Calculated properties

Compound; Method; Remark; 0 K thermochemical threshold energy [eV]
gas-phase EI fragmentation pathway LaCl2Br + e⁻ → LaClBr + Cl⁺ + 2e⁻; ωB97M-V//ωB97X-D3(BJ); not checked against measurements; 18.40